Calculated properties

## In2Al5As4Bi3 (R3m), +1.6% uniaxial strain along [1-100]
PBEsol results
remark: without LO-TO splitting
highest phonon wavenumber at q = 0 (without LO–TO splitting): 347 cm-1

## RhCu<sub>7</sub> (Fm-3m)
PET-OMat-S (machine-learned potential) results
remark: without LO-TO splitting
highest phonon wavenumber at q = 0 (without LO–TO splitting): 265 cm-1